Computed values

crystal; system; method; remark; activation barrier [eV]; reverse barrier (from the adsorbed products) [eV]; overall barrier (largest rise from any state to a later one, desorption included) [eV]
bare TiO2-terminated tetragonal SrTiO3(001); "etch step *OH + *OH → *O + H2O(g) (H2O forming from OH and a neighbouring OH; once the site has reacted with 2 HF), 1.21 nm² slab cell"; RPBE//r2SCAN+rVV10; "not checked against measurements; the initial surface may have a lower form"; 0.76; 0.14; 0.76